Simulation summary

## zircon-type ZrSiO4, complex of phosphorus replacing silicon and phosphorus replacing silicon, charge-state-specific ground-state geometry
hybrid DFT (HSE06) results
remark: the pair may not be bound; not checked against measurements
transition level ε(2-/0) measured from the VBM: 5.85 eV
d(ET − EV)/dp, 0/-2 level: 24 meV/GPa
pressure coefficient of EC − ε(0/-2): 3 meV/GPa

## monoclinic HfO2 [No. 14], lanthanum replacing hafnium, charge +2, spin 3/2, about C1 symmetry, nucleus: O with 1 O at 2.09 Å and 4 Hf at 2.20 to 2.45 Å, 8.04 Å from the atom with the most spin
r²SCAN on HSE06 geometries results
remark: a lower, rearranged state exists; in a test radical the isotropic part was over 25% off the all-electron value
a_iso(¹⁷O): -31.0 MHz
anisotropic ¹⁷O hyperfine coupling constant b (A∥ = a + 2b): -23.1 MHz

## reaction Ir(cod)(Cp)* → Ir(cod)* + (Cp)* on Ir(111) precovered with 5.6 NH per nm², 1.61 nm² cell, cod: 1,5-cyclooctadiene
rev-vdW-DF2 results
remark: this method missed its lab check on clean surfaces' barriers; the layer has a lower arrangement that the search missed; the search may have missed a lower arrangement of the layer; the saddle is mainly another motion than the bond's breaking
ETS − EIS, with the adsorbed reactant as initial state: 1.74 eV
apparent activation barrier, referenced to the gas-phase reactant: 0.71 eV

## Fe_6/MgO(100) (clean surface), minimum-energy configuration found, non-reacted with the surface
HSE06+D3(BJ)//r²SCAN+rVV10 results
remark: the same calculation in r2SCAN+rVV10 missed its lab check; a larger cell may hold a lower, longer shape
binding energy relative to separate adsorbed clusters of 4 and 2 atoms (positive if bound): 2.14 eV

## H loss from SiH3Cl* to give SiH2Cl* and H* on the Si-terminated (10-12) facet of NbSi2 already carrying 13.7 Si adatoms per nm², A = 1.53 nm²
RPBE//rev-vdW-DF2 results
remark: the layer has a lower arrangement that the search missed
apparent activation barrier, referenced to the gas-phase reactant: 0.81 eV

## (3-dimethylaminopropyl)dimethylindium adsorbed on hydroxylated bixbyite In2O3(111), with 3.4 bridging OH per nm², not dissociated, surface concentration 0.56E14 cm-2
r²SCAN+rVV10 results
remark: partly dissociated, with a bond stretched by over 18%; electrons probably enter the slab's conduction band, so it's sensitive to the cell and method; a bond of the surface opens
nonlocal vdW term of the adsorption energy: -0.70 eV

## hexagonal La2O3 [No. 164], chromium replacing lanthanum, spin-polarized, total moment 5 μB at charge state -2 and 4 μB at charge state -3
DD-r²SCAN results
remark: one charge is never the lowest (negative U); the spin is unsure; it has rearranged away from the named sites; from an extrapolated curve; such values missed their lab check
Franck–Condon relaxation energy in charge state -3 after a vertical transition from charge state -2: 1.02 eV
Huang–Rhys factor on the q = -3 potential energy surface, starting from the q = -2 structure: 57

## a-SiC:H with 42 at.% H (modeled as Si40C44H60), reaction Si-C + CH3OH → Si-OCH3 + H-C of one molecule with one Si-C bond, at a representative 1.89 Å Si–C bond, with the attacked Si coordinated by 4 C, and the leaving C by 2 H and 2 Si at 105°, 107° and 115° to that bond
rev-vdW-DF2 on r²SCAN+rVV10 geometries results
remark: barely checked against measurements; the glass is a bond-switching model; probably about 0.2 eV too low, to judge by coupled cluster on molecules; the highest of 2 saddles; a higher saddle may lie on the way
energy of the activated complex relative to the free gas and the bare glass: 3.19 eV
reaction barrier measured from the molecule's most stable state beside the bond: 2.96 eV